Computed values

Crystal  Space group  Theory  Computed band gap [eV]  observed
Bi2W2O9  Pbcn  r2SCAN  2.8  Bi2W2O9 (aurivillius-like): band gap 3.0 eV
BaCo3O6  C2/m  r²SCAN+U  1.6  -
Gd3BiO7  Cmcm  r2SCAN  1.7  -
CsVMo2O8  P-3m1  r²SCAN+U  1.4  -